Calculations on tetragonal B₄Co₄Er (P4₂/nmc) with r2SCAN yield a density of states at the Fermi energy of 0.34 per eV per atom.